Compound & Symmetry & System & Method & Remark & Formation energy [eV] \\
\hline
monoclinic CdS$_4$SeZn$_4$ & Cm & neutral vacancy on the S sublattice (site 1 of 4), 30-atom host supercell, chemical potentials taken from the elemental phases & LDA & doubtful: it includes the strain energy of another functional's geometry & 4.46 \\
trigonal Mg$_2$O$_3$Zn & P$\bar{3}$m1 & neutral Mg on the Zn site, 24-atom supercell under +1.2% (0001) biaxial strain ({111} of the parent cubic lattice), pure-element chemical potentials & PBE+D3 & doubtful: it includes the strain energy of another functional's geometry & -2.80 \\